Computed values

When the reaction Al-N + NH3 → Al-NH2 + H-N of one molecule with one Al-N bond in amorphous-phase Al3O3N (in the product, for one typical 1.92 Å Al–N bond, with the attacked Al bonded to 2 O and 2 N and the leaving N to 4 Al at 100°, 101° and 113° to the bond) is calculated with r2SCAN+rVV10 (remark: a learned potential made the glass; other bonds change too), the Al···N separation of the attacked centre and the leaving atom is 3.14 Å, the Al(attacked)–N(molecule) distance is 1.88 Å, the N(molecule)–H(transferred) distance is 3.85 Å and the separation between the departing nitrogen and the hydrogen being transferred is 1.04 Å.